First-principles data

CrNi5 in #216
functional: SevenNet-0 (machine-learned potential)
remark: not the ground state; without LO-TO splitting
highest phonon wavenumber at q = 0 (without LO–TO splitting): 478 cm-1

fluorite-type NiSi2, -0.75% biaxial strain in the (110) plane
functional: GGA-PBEsol
remark: without LO-TO splitting
highest phonon wavenumber at q = 0 (without LO–TO splitting): 342 cm-1

NbPt3 in Pm-3m
functional: GGA-PBEsol
remark: without LO-TO splitting
highest phonon wavenumber at q = 0 (without LO–TO splitting): 171 cm-1

CaPtPb2O6 in #65, at 5 GPa
functional: PET-OMat-S (machine-learned potential)
remark: without LO-TO splitting
highest phonon wavenumber at q = 0 (without LO–TO splitting): 613 cm-1